| crystal | space group | system | theory | result |
|---|---|---|---|---|
| GeSi4C2 | Cm, #8 | neutral Si-site vacancy (V_Si) (site 4 of 8), 42-atom cell | DFT-PBEsol | DOS near E_F (about ±0.4 eV) 0.208 states/eV per atom |
| ordered CaIrGa0.5Al0.5 | C2/c, #15 | Au replacing Ir (Au_Ir), 1 in 8 | optB88-vdW | DOS near E_F (about ±0.4 eV) 0.439 states/eV per atom |
| Zr4V2C3N3 | P3m1, #156 | Mo replacing vanadium (Mo_V) (next to 6 N), 1 in 6 | optB86b-vdW | DOS near E_F (about ±0.4 eV) 0.399 states/eV per atom; near-E_F spin polarization 25.65 %; total spin magnetic moment of the cell 2.592 μ_B; maximum local spin moment 1.351 μ_B |
| Ti2GaC MAX phase | P63/mmc | Ir substituting for Ga, 1 in 8 | DFT (r2SCAN) | DOS near E_F (about ±0.4 eV) 0.470 states/eV per atom |